Computed values

crystal, space group, system, functional, result
TlSe-type InGaSe2, I4/mcm, "-4.5% biaxial strain in the (100) plane, other dimensions held", DFT (LDA), ΔE vs. the undeformed cell 34.51 meV per atom; half-trace of the in-plane stress tensor (compression negative) -5.807 GPa
hafnia, P42/nmc, "+1.6% strain along [100], no Poisson relaxation", DFT-PBEsol, ΔE vs. the undeformed cell 3.262 meV per atom; axial stress under uniaxial loading (tensile positive) 5.919 GPa
10H-zinc sulphide, -, "+4.5% strain along [0001], no Poisson relaxation", DFT-PBE, ΔE vs. the undeformed cell 15.84 meV per atom; axial stress under uniaxial loading (tensile positive) 5.404 GPa
CdHgSeTe, P3m1, +2.25% [0001]/[11-20] shear strain, DFT-PBEsol, ΔE vs. the undeformed cell 0.490 meV per atom; tangential stress 0.230 GPa